{"compound": "WGeSi2O8", "space_group": "Pm", "method": "PET-OMAD-S (machine-learned potential)", "remark": "without LO-TO splitting", "ω_max(Γ) [cm⁻¹]": 884}
{"compound": "SrCd3F8", "space_group": "Pm-3m", "system": "pressurized to 4 GPa", "method": "HSE06@PBE", "calculated bandgap energy [eV]": 5.7}
{"compound": "SnSeTe", "system": "2D slab", "method": "PW91", "DOS near EF (about ±0.2 eV) [states/eV per atom]": 0.390}
{"compound": "ThRu3Si2", "space_group": "P6/mmm", "method": "PET-MAD-S 1.6 (machine-learned potential)", "mean atomic volume [Å3/atom]": 16}
{"compound": "R8 Si", "space_group": "R-3", "method": "PET-OMat-S (machine-learned potential)", "transverse wave speed cT in a polycrystalline solid [km s⁻¹]": 4.648, "Debye temperature derived from elastic moduli [K]": 581.0, "measured": "Si (Fd-3m): transverse speed of sound = 5.32 km/s (298 K, quasi-isotropic); Si (diamond, Fd-3m): Debye temperature = 636 K (calorimetric, low-temperature limit)"}
{"compound": "Cs2AgInCl6 double perovskite", "method": "DFT (PBE)", "conduction-band effective mass [m_e]": 0.27}
{"compound": "Mg6O5S", "space_group": "P2/m", "method": "DFT (PBEsol)", "a [angstrom]": 5.418, "lattice parameter b [angstrom]": 3.104, "lattice parameter c [angstrom]": 7.618, "theoretical density [g/cm^3]": 3.343, "avg. NN distance rNN [angstrom]": 2.127, "angle between the a and c axes of the conventional cell [degrees]": 90.14}
{"compound": "GeSc2TiO6", "space_group": "R3", "method": "MACE-MPA-0 (machine-learned potential)", "lowest optical phonon frequency at Γ (imaginary shown as negative) [cm⁻¹]": 95.80}
{"compound": "K2MnV4O13", "space_group": "I4mm", "method": "PBE+U", "maximum local spin moment [Bohr magnetons]": 2.770}
{"compound": "PrMn3C2", "space_group": "P6/mmm", "method": "DFT (PBE)", "remark": "doubtful", "total magnetic moment per atom [μB/atom]": 0.2}
{"compound": "Bi3Sb", "space_group": "Pm", "method": "DFT-LDA", "remark": "without LO-TO splitting", "ω_max(Γ) [cm⁻¹]": 126}
{"compound": "AlBN2", "space_group": "P3m1", "system": "-4.5% biaxial strain in the (0001) plane", "method": "GLLB-SC", "calculated bandgap energy [eV]": 5.4}